Calculated properties

Within DFT-PBE, Mo3NaSe3 (space group P6_3/m, hexagonal) ((11-20) plane strained biaxially by -1%) is found to have a cell volume per atom of 22 Å3/atom.